Formula; Symmetry; Method; V/N [Å³ per atom]
Na11Si6As5Te22; C2; r2SCAN+rVV10; 29.9